Calculated properties

| crystal | symmetry | case | theory | remark | result |
|---|---|---|---|---|---|
| YRu2CP | Cmcm | - | PBEsol | - | volume 14.3 Å^3/atom |
| TiTaMo2 | P4mm | neutral Mo-on-Ti antisite, 32-atom cell, from the pure elements | PET-MAD-S 1.6 (machine-learned potential) | - | formation enthalpy -0.16 eV |
| VCr8 | I4/mmm | (100) surface, 4.2 Å film | r²SCAN+rVV10 | doubtful | spin polarization ratio near the Fermi energy -18.34 %; largest on-site spin moment 3.597 μB |
| strontium lanthanum tantalum oxide (Sr$_2$LaTaO$_6$) | P2$_1$/c, monoclinic | - | r²SCAN+D3(BJ)-ATM | - | calculated maximum bandgap in the neighbourhood of the Fermi energy 4.316 eV; calculated E$_{LUMO}$ − E$_{HOMO}$ 4.316 eV |
| Co2VGe2 | I4/mmm | - | PET-OMat-S (machine-learned potential) | - | volume 13.8 Å^3/atom |
| (0 1 0) Bi$_2$S$_2$Se surface | Immm, orthorhombic | 11.1 Å film | HSE06 | - | mean nearest-neighbour (NN) spacing 2.636 angstrom; separation of the film's two opposite outermost atomic planes 8.490 angstrom; shortest interatomic contact 2.552 angstrom |
| Ca2CdSb2 | Pnma | (010) surface, 6.9 Å film | PBEsol | - | calculated energy band gap 0.22 eV |
| As$_4$HgIn$_4$Se | R3m, rhombohedral | - | r²SCAN+SOC | - | E$_f$ -0.38 eV atom⁻¹ |
| sodium lutetium chloride (Na$_3$LuCl$_6$) | R$\bar{3}$, rhombohedral | (10$\bar{1}$0) surface, 8.1 Å film | BLYP+D3 | doubtful: it includes the strain energy of another functional's geometry | surface formation energy 0.43 J m⁻² |
| Pt-Ni-Ag compound Pt$_2$NiAg | P4/mmm, tetragonal | (1 1 0) surface, 3.9 Å film | EAM (force field) | - | surface formation energy 2.14 J m⁻² |
| H2MnOCl2 | Pnma | (100) surface, 8.9 Å film | PBEsol | - | ionization potential (IP) 5.33 eV |
| calcium platinum germanide (Ca$_2$PtGe$_3$) | P6/mmm, hexagonal | Al dopant on a Ge site (Al$_{\mathrm{Ge}}$), 1 in 12 | r2SCAN | - | energy of substitution 0.30 eV |